At the LAK ΔSCF on r²SCAN geometries level, an O atom (neighbours Ga at 1.83 Å (which has 4 O), Zn at 1.83 Å (3 O), Zn at 1.94 Å (4 O); 2.72 Å from the defect) at an O vacancy holding one H (charge -1; as H on metal; the missing O was bonded to 1 In, 1 Ga and 2 Zn; nearest metals Ga at 1.9 Å, Zn at 2.4 Å, Zn at 2.5 Å, In at 2.9 Å and Ga at 3.4 Å) in amorphous InGaZnO4 (cooled at 270 K/ps) (remark: not checked against measurements; a learned potential made the glass; it may ionize in a larger cell; metals trap two of the electrons, and in HSE06 such forms are almost never as stable as charge +1; without the cell's charged background, about 0.2 eV higher per unit of positive charge) shows an O 1s BE shift vs. mean O BE of the defect-free film of 0.41 eV.

According to HSE06 ΔSCF on r²SCAN+rVV10 geometries, an O atom (in C4H10AlO; bonded to C and Al; accepting an H bond from O) of reacted AlMe2(OiPr) (split into C4H10AlO (on O) and CH3 (on Si)) on amorphous SiO2 with 4.1 OH per nm² (coverage 0.69 per nm²) (remark: not checked against measurements; one small patch, and a learned potential made the glass; the surface is metastable, as it has a lower form; other products may be lower) has a ΔBE(O 1s) vs. O bonded to C and Al in AlMe2(OiPr)(g) of 0.66 eV.